Calculated properties

tetragonal MgCdZn₂O₄ (I-42m), neutral magnesium-on-zinc antisite, relative to the pure elements, supercell of 32 atoms; BEEF-vdW; formation energy: -2.50 eV
CrIrNi, (010) film, about 8 Å thick, orientation given in the ordered crystal's axes, with manganese in place of the outermost chromium; PBEsol (remark: doubtful); density of states within about 0.2 eV of the Fermi level: 0.969 states/eV per atom; spin polarisation near the Fermi level: 10.07 %; largest spin moment on one atom: 2.683 μB